r2SCAN meta-GGA gives the O atom (of those within 4 Å) whose 1s level changes most at an O vacancy (charge +2) in amorphous In-Ga oxide (In:Ga = 1:1) (remark: such values missed their lab check; a learned potential made the glass; some sites include a lasting rearrangement of the glass) a mean abs(C_Q) of ¹⁷O over 16 sites of 4.15 MHz, an unsigned ¹⁷O QCC (C_Q), min. over 16 sites of 1.85 MHz, a ¹⁷O C_Q magnitude (max of 16 sites) of 6.34 MHz, a spread (1 s.d.) in the absolute value of the nuclear quadrupole coupling constant C_Q of ¹⁷O among 16 sites of 1.39 MHz, an unsigned ¹⁷O QCC (C_Q), avg. of the 4 O(2 In, 1 Ga) sites of 4.82 MHz and an unsigned ¹⁷O QCC (C_Q), avg. of the 6 O(1 In, 2 Ga) sites of 4.51 MHz. HSE06 on r²SCAN geometries gives a hydroxyl's O at interstitial H (charge +1) in amorphous InGaZnO4 of low density (4.75 g/cm³) (remark: such values missed their lab check; a learned potential made the glass; some sites aren't minima in HSE06; some sites include a lasting rearrangement of the glass) an unsigned ¹⁷O QCC (C_Q), avg. of the 3 O(2 In, 1 Ga) sites of 5.21 MHz, an unsigned ¹⁷O QCC (C_Q), avg. of the 3 O(2 In, 1 Zn) sites of 6.14 MHz, a size of the quadrupole coupling C_Q of ¹⁷O (mean over the 3 sites where it's bonded to 3 In) of 5.29 MHz, an unsigned ¹⁷O QCC (C_Q), avg. of the 3 O(1 In, 1 Ga) sites of 6.66 MHz, a size of the quadrupole coupling C_Q of ¹⁷O (mean over the 3 sites where it's bonded to 1 In, 1 Ga and 1 Zn) of 5.94 MHz and an unsigned ¹⁷O QCC (C_Q), avg. of the 7 O(1 In, 2 Zn) sites of 5.19 MHz. LAK on r²SCAN geometries predicts that the O atom (of those within 4 Å) whose 1s level changes most at an O vacancy (charge 0) in amorphous In-Ga-Zn oxide (In:Ga:Zn = 4:2:3) (remark: such values missed their lab check; a learned potential made the glass; some sites may ionize in a larger cell; some sites include a lasting rearrangement of the glass) has a mean abs(C_Q) of ¹⁷O over 19 sites of 3.24 MHz, an unsigned ¹⁷O QCC (C_Q), min. over 19 sites of 1.54 MHz, a ¹⁷O C_Q magnitude (max of 19 sites) of 4.76 MHz, a spread (1 s.d.) in the absolute value of the nuclear quadrupole coupling constant C_Q of ¹⁷O among 19 sites of 1.00 MHz, an unsigned ¹⁷O QCC (C_Q), avg. of the 3 O(3 In, 1 Zn) sites of 2.42 MHz and a size of the quadrupole coupling C_Q of ¹⁷O (mean over the 3 sites where it's bonded to 1 In, 1 Ga and 1 Zn) of 4.24 MHz. HSE06 on r²SCAN geometries predicts that the O atom (of those within 4 Å) whose 1s level changes most at interstitial H (charge -1) in amorphous 1:1:4 indium-gallium-zinc oxide (remark: such values missed their lab check; a learned potential made the glass; some sites include a lasting rearrangement of the glass; most sites probably have a lower form) has a mean abs(C_Q) of ¹⁷O over 16 sites of 3.71 MHz, an unsigned ¹⁷O QCC (C_Q), min. over 16 sites of 0.96 MHz, a ¹⁷O C_Q magnitude (max of 16 sites) of 4.89 MHz, a spread (1 s.d.) in the absolute value of the nuclear quadrupole coupling constant C_Q of ¹⁷O among 16 sites of 1.13 MHz, an unsigned ¹⁷O QCC (C_Q), avg. of the 3 O(1 In, 2 Zn) sites of 3.96 MHz and an unsigned ¹⁷O QCC (C_Q), avg. of the 3 O(1 In, 3 Zn) sites of 3.43 MHz. HSE06 on r²SCAN geometries predicts that a hydroxyl's O at interstitial H (charge +1) in amorphous 2:1:1 indium-gallium-zinc oxide (remark: such values missed their lab check; a learned potential made the glass; some sites aren't minima in HSE06; some sites include a lasting rearrangement of the glass) has a mean abs(C_Q) of ¹⁷O over 27 sites of 5.15 MHz, an unsigned ¹⁷O QCC (C_Q), min. over 27 sites of 2.94 MHz, a ¹⁷O C_Q magnitude (max of 27 sites) of 6.90 MHz, a spread (1 s.d.) in the absolute value of the nuclear quadrupole coupling constant C_Q of ¹⁷O among 27 sites of 1.03 MHz, an unsigned ¹⁷O QCC (C_Q), avg. of the 6 O(2 In, 1 Zn) sites of 5.14 MHz and a size of the quadrupole coupling C_Q of ¹⁷O (mean over the 7 sites where it's bonded to 3 In) of 5.74 MHz. HSE06 on r²SCAN geometries gives the O atom (of those within 4 Å) whose 1s level changes most at an O vacancy holding two H (charge 0) in amorphous Ga2O3 (remark: such values missed their lab check; a learned potential made the glass) a mean abs(C_Q) of ¹⁷O over 4 sites of 5.94 MHz, an unsigned ¹⁷O QCC (C_Q), min. over 4 sites of 5.26 MHz, a ¹⁷O C_Q magnitude (max of 4 sites) of 6.67 MHz and a spread (1 s.d.) in the absolute value of the nuclear quadrupole coupling constant C_Q of ¹⁷O among 4 sites of 0.60 MHz. LAK on r²SCAN geometries predicts that a hydroxyl's O at interstitial H (charge -1; with two electrons trapped on metals) in amorphous 2:1:2 indium-gallium-zinc oxide (remark: such values missed their lab check; a learned potential made the glass; most sites may ionize in a larger cell; some sites aren't minima in HSE06; most sites include a lasting rearrangement of the glass; most sites are probably less stable than at charge +1) has an unsigned ¹⁷O QCC (C_Q), avg. of the 3 O(1 In, 2 Zn) sites of 5.94 MHz.